{"compound": "monoclinic HfO2", "space_group": "P21/c", "system": "C on O's site next to Si on Hf's site, charge +1, spin 1/2, on the O site with 4 Hf at a mean 2.20 Å, about C1 symmetry, nucleus: Hf with 7 O at 2.01 to 2.37 Å, 3.37 Å from the atom with the most spin", "method": "PBEsol on HSE06 geometries", "remark": "this charge is never the stable one; the isotropic part lacks core polarization", "A_iso(¹⁷⁷Hf) [MHz]": 11.7, "axial hyperfine constant b of hafnium-177 with A∥ = a + 2b [MHz]": 1.79}